Computed values

With DFT-PBEsol, we obtain for Ge₆S₅Se (Amm2) (at 1 GPa) a lattice constant a of 11.41 Å, a lattice constant b of 3.816 Å, a lattice constant c of 10.52 Å, a density of 4.893 g/cm³, a mean distance to the nearest neighbour of 2.403 Å and a mean distance from the Ge site to its 5 nearest neighbours of 2.640 Å. Calculations on Ni₃La₂Ge₅ (Ibam) with DFT-PBE yield a lattice constant a of 9.885 Å, a lattice constant b of 12.00 Å and a lattice constant c of 6.038 Å. Calculations on NbHf₅N₆ (C2/m) (+1% uniaxial strain along [100]) with DFT-PBEsol yield a lattice constant a of 10.10 Å, a lattice constant b of 4.469 Å, a lattice constant c of 6.308 Å, a density of 13.16 g/cm³, a mean distance to the nearest neighbour of 2.219 Å and a shortest distance from N to its first shell of neighbours of 2.193 Å. With DFT-PBEsol, we obtain for Ni₄PtFeMn₂ (Pmm2) (-1.5% biaxial strain in the (010) plane) a lattice constant a of 3.521 Å, a lattice constant b of 3.644 Å, a lattice constant c of 7.048 Å, a density of 10.94 g/cm³, a mean distance to the nearest neighbour of 2.463 Å and a shortest distance from Fe to its first shell of neighbours of 2.437 Å.